We ran RPBE on r²SCAN+rVV10 geometries on a ferroelectric Pca2_1 ZrO₂(111) film sandwiched between Ru(0001) electrodes under short-circuit conditions (6 cation planes thick, hcp Ru strained to fit the film, abrupt single-domain model, polarization counted from cubic fluorite, with 1/2 F added for each outermost cation at its top interface) (remark: not checked against measurements; rough, as the potential in the film isn't linear) and found that its interface-averaged electron Schottky barrier in the up-polarized state minus that in the down-polarized state is 0.05 eV.

We ran RPBE on r²SCAN+rVV10 geometries on a zero-bias junction of FE Hf₀.₅Zr₀.₅O₂(001) (Pca2_1) with N-terminated TiN(111) on both sides (8 cation planes thick, ordered alloy, rock-salt TiN strained to fit the film, abrupt single-domain model, polarization counted from cubic fluorite, with 1 O removed for each outermost cation at its top interface) (remark: not checked against measurements; an electrode reconstructed) and found that its interface-averaged electron Schottky barrier in the up-polarized state minus that in the down-polarized state is -2.17 eV and its Eup − E_down per unit area is 0.65 J m-2.